Calculated properties

Li2CuO2 (Immm) | r2SCAN+rVV10 | theoretical band gap 1.3 eV